{"compound": "zinc-blende GaP", "system": "interstitial gold (Au_{i}) diffusion, 1+ charge state", "method": "HSE06", "remark": "In earlier runs, with structures that HSE06 relaxed itself, its barrier was 0.37 eV, so r2SCAN's may not suit this or the later methods", "E_m (3D) [eV]": 0.48}